DFT results

| crystal | case | functional | remark | segregation energy from its most stable site in bulk Rh (negative if bound) [eV] |
|---|---|---|---|---|
| grain-boundary diffusion of Be along the Σ11 (113)[1-10] symmetric tilt boundary of fcc Rh | - | RPBE | the same calculation in r2SCAN missed its lab check | -0.22 |
| O diffusion along the coincidence interface of Rh(111) with β-Si$_{3}$N$_{4}$(0001) | matched at 25:3 surface cells, rotated by 30°, Si3N4 strained by 2% and 2% | RPBE | the same calculation in r2SCAN missed its lab check; an idealized interface; metastable, as the host can rebuild around the defect | -2.63 |
| Ti diffusion along the coincidence interface of Rh(111) with Ti-terminated TiN(111) | matched at 16:13 surface cells, rotated by 13.9°, TiN strained by -0.4% and -0.4% | RPBE | the same calculation in r2SCAN missed its lab check; an idealized interface; metastable, as the host can rebuild around the defect | 0.13 |
| B diffusion along the coincidence interface of Rh(111) with Si-terminated 3C-SiC(111) | matched at 4:3 surface cells, rotated by 30°, SiC strained by 0.7% and 0.7% | RPBE | the same calculation in r2SCAN missed its lab check; an idealized interface | -0.29 |
| fluorine diffusion along the CSL heterointerface of Rh(111) and Al-terminated α-phase Al$_{2}$O$_{3}$(0001) | matched at 3:1 surface cells, rotated by 30°, Al2O3 strained by -2.2% and -2.2% | RPBE | the same calculation in r2SCAN missed its lab check; an idealized interface; some host atoms leave their sites in the lowest form; the cell's two interfaces act on each other across the thin layer | -2.68 |
| B transport along the coincidence interface of Rh(111) with TaN(0001) of WC type, Ta-terminated | matched at 16:13 surface cells, rotated by 13.9°, TaN strained by 1.5% and 1.5% | PBEsol | the same calculation in r2SCAN missed its lab check; an idealized interface | -0.29 |